Calculated properties

adsorbed N₂O on Rh(111) with preadsorbed O at 9.9 atoms/nm² (1.01 nm² surface supercell) was studied in rev-vdW-DF2 (remark: the search may have missed a lower arrangement of the layer), where its r(N–N) within the adsorbate equals 1.14 Å and its length of the N–O bond in the adsorbed state equals 1.19 Å.